DFT results

cobalt silicide CoSi2 [Fm-3m, no. 225], cleavage along a (111) plane doped with Ni at Co sites, CaF2-type structure, Ni areal density 2.05 nm⁻² or 1 per 4 in-plane primitive cells, neutral supercell, cut between layers spaced 1.53 Å, Si outermost on both faces by PBEsol on rescaled r2SCAN geometries (remark: not checked against measurements) -> W_sep(with Ni) − W_sep(pure) per Ni atom for rigid cleavage -0.21 eV, maximum traction under rigid separation (estimated at the r2SCAN peak-traction opening) 28.8 GPa, relative change in cohesive strength vs. the pure crystal (estimated at the r2SCAN peak-stress separation) -1.1 %